Crystal & Space group & System & Theory & Result \\
\hline
Sb3Te2 & R-3m & (11-20) surface, 10.5 Å film & DFT (PBEsol) & density of states within about 0.2 eV of the Fermi level 0.476 states/eV per atom \\
titanium chromium nitride Ti3Cr2N5 & Immm, orthorhombic & - & r2SCAN meta-GGA & density of states within about 0.2 eV of the Fermi level 0.341 states/eV per atom; spin polarisation near the Fermi level -12.80 %; largest spin moment on one atom 2.635 μB \\
W3Cr2 intermetallic & P4/mmm, tetragonal & (110) face, 8.6 Å slab & DFT (PBEsol) & density of states within about 0.2 eV of the Fermi level 0.981 states/eV per atom \\
AgAl8 intermetallic & I4/mmm, tetragonal & (100) face, 12.8 Å slab & DFT (PBEsol) & density of states within about 0.2 eV of the Fermi level 0.442 states/eV per atom \\